Within DFT-r2SCAN, a Zn atom (bonded to 4 O; 2.01 Å from the defect) at an O vacancy (charge +2; the missing O was bonded to 4 Zn; nearest metals Zn at 2.0 Å, Zn at 2.1 Å, Zn at 2.3 Å, Zn at 2.5 Å and Zn at 3.5 Å) in amorphous oxide of In and Zn in the atomic ratio 1:2 (remark: such values missed their lab check; a learned potential made the glass; includes a lasting rearrangement of the glass) is found to have a ⁶⁷Zn quadrupolar coupling constant C_Q of 25.8 MHz and an electric-field-gradient (EFG) asymmetry η of 0.39.

Within DFT-r2SCAN, a Zn atom (bonded to 4 O; 2.09 Å from the defect) at an O vacancy (charge +2; the missing O was bonded to 4 Zn; nearest metals Zn at 2.1 Å, Zn at 2.4 Å, Zn at 2.5 Å, Zn at 3.1 Å and Zn at 3.2 Å) in amorphous oxide of In and Zn in the atomic ratio 1:5 (remark: such values missed their lab check; a learned potential made the glass; includes a lasting rearrangement of the glass) is found to have a ⁶⁷Zn quadrupolar coupling constant C_Q of 38.8 MHz and an electric-field-gradient (EFG) asymmetry η of 0.19.

A Zn atom (neighbours O at 1.88, 1.89 and 1.94 Å; nearest metal Zn at 2.80 Å; 2.35 Å from the defect) at an O vacancy (charge +2; the missing O was bonded to 1 Ga and 3 Zn; nearest metals Zn at 1.8 Å, Zn at 2.1 Å, Zn at 2.3 Å, Ga at 2.5 Å and Zn at 3.2 Å) in amorphous oxide of Ga and Zn in the atomic ratio 1:5 was studied in HSE06 on r²SCAN geometries (remark: such values missed their lab check; a learned potential made the glass), where its ⁶⁷Zn quadrupolar coupling constant C_Q equals 53.6 MHz and its electric-field-gradient (EFG) asymmetry η equals 0.37.

A Zn atom (bonded to 4 O; 2.64 Å from the defect) at interstitial H (charge -1; as a hydroxyl; nearest metals Ga at 2.4 Å, Ga at 2.6 Å, Zn at 2.6 Å, Zn at 2.8 Å and Zn at 3.0 Å) in amorphous Ga-Zn oxide (Ga:Zn = 1:2) was studied in HSE06 on r²SCAN geometries (remark: such values missed their lab check; a learned potential made the glass; metals trap two of the electrons, and in HSE06 such forms are almost never as stable as charge +1), where its ⁶⁷Zn quadrupolar coupling constant C_Q equals 28.6 MHz.

Within LAK on r²SCAN geometries, a Zn atom (bonded to 4 O; 3.58 Å from the defect) at interstitial H (charge -1; as H on metal; nearest metals Zn at 1.6 Å, Zn at 1.8 Å, Ga at 2.8 Å, Zn at 2.9 Å and Zn at 2.9 Å) in amorphous oxide of Ga and Zn in the atomic ratio 1:1 (remark: such values missed their lab check; a learned potential made the glass; usually not the lowest form at this charge) is found to have a ⁶⁷Zn quadrupolar coupling constant C_Q of -27.1 MHz.

Within HSE06 on r²SCAN geometries, a Zn atom (bonded to 4 O; 2.79 Å from the defect) at an O vacancy with one H 3.5 Å away (charge -1; as H on metal; the missing O was bonded to 1 In and 3 Zn; the metals nearest to the vacant site are Zn at 1.5 Å, Zn at 2.0 Å, Zn at 2.1 Å, In at 2.1 Å and In at 3.5 Å) in amorphous In-Zn oxide (In:Zn = 1:3) (remark: such values missed their lab check; a learned potential made the glass; it may ionize in a larger cell; metals trap two of the electrons, and in HSE06 such forms are almost never as stable as charge +1) is found to have a ⁶⁷Zn quadrupolar coupling constant C_Q of 30.7 MHz.